PtF6(gas) + 2 NH3(gas) → Pt(solid) + N2(gas) + 6 HF(gas) was studied in CCSD(T) with measured sublimation enthalpies, where its change in enthalpy on reaction, ΔH, at 298 K equals -10.56 eV.